Formula  Space group  Method  Result
monoclinic Ni4TiGe  C2/m  DFT-r2SCAN  lightness in the CIE L*a*b* color space 76; CIELAB a* 3; colour coordinate b* -8; C* value in CIELAB color space 9
orthorhombic Pt2YSi  Cmcm  DFT-r2SCAN  real dielectric function ε1(633 nm) 9.0; imaginary dielectric function ε2(633 nm) 17
orthorhombic Pr2CN3Br  Cmmm  DFT-r2SCAN  electron density-of-states effective mass 0.69 mₑ; Nc at room temperature 1.4e+19 cm⁻³; spacing of the two lowest CBs 0.93 eV; hole effective mass mp* 1.3 mₑ; hole density-of-states effective mass 1.6 mₑ; effective density of states for holes at room temperature 5.2e+19 cm⁻³
monoclinic HgGe4I8  C2/m  r2SCAN+rVV10  Ge–I nearest-neighbor distance 2.93 Å; Hg–I nearest-neighbor distance 3.60 Å
triclinic C5H16Cl2O9P2Zn  P-1  r2SCAN+rVV10  G 7.7 GPa; Young's modulus E 19.9 GPa; Poisson's ratio σ 0.29; density ρ 2.02 g/cm^3; bulk modulus −V(∂P/∂V) 13.6 GPa; Ranganathan–Ostoja-Starzewski anisotropy index 2.7
FeGaAl  I4mm  DFT-r2SCAN  iron 3d occupation number per atom 7.0; EF-referenced center of mass of the occupied Fe 3d partial DOS -1.71 eV; gallium 4s occupation number per atom 1.0; EF-referenced center of mass of the occupied Ga 4s partial DOS -6.84 eV; gallium 4p occupation number per atom 2.3; EF-referenced center of mass of the occupied Ga 4p partial DOS -4.12 eV
Rb2Cd3O4  C2/c  DFT-r2SCAN  rubidium 4p occupation number per atom 6.0; centre of gravity of the occupied Rb 4p states with respect to the top of the valence band -10.25 eV; cadmium 4d occupation number per atom 9.9; centre of gravity of the occupied Cd 4d states with respect to the top of the valence band -6.71 eV; oxygen 2p occupation number per atom 5.3; centre of gravity of the occupied O 2p states with respect to the top of the valence band -1.47 eV
CsK3U2Te6  C2/m  DFT-HSE06  computed VBM–CBM gap 1.89 eV
monoclinic Zn2CuF8  C2/m  DFT-r2SCAN  46 component of the elastic stiffness tensor in Voigt notation 4.5 GPa
tetragonal Sn2MgSr  P4/mmm  DFT-r2SCAN  R(450 nm) 63 %; R(550 nm) 67 %; R(633 nm) 71 %; R(650 nm) 72 %
orthorhombic AgCu5  Pmmm  DFT-r2SCAN  average QTAIM atomic volume of Cu 11.8 Å3; average QTAIM atomic volume of Ag 15.9 Å3
NiPt5  P-62m  DFT-r2SCAN  imaginary part of the dielectric constant due to interband transitions at 3 eV 14; imaginary part of the dielectric constant due to interband transitions at 5 eV 5.7
monoclinic AuRb4Br7  C2/m  r2SCAN+rVV10  hyperbolic window width 2.04 eV; interband ε2 averaged over 800–2500 nm 0.09
orthorhombic PtLa2Si  Amm2  DFT-r2SCAN  hyperbolic window width 0.00 eV; interband ε2 averaged over 800–2500 nm 34
monoclinic KUSiO6H  P21  r2SCAN shifted to the HSE06 gap  refractive index n along [010] at λ = 589 nm 1.71; refractive index nearly perpendicular to (100) at a wavelength of 589 nm 1.72; n at 589 nm along the indicatrix axis 7° from the crystallographic c axis 1.78
tetragonal PtCoSbO6  P42nm  r2SCAN+U  volume per atom 10.8 Å³ per atom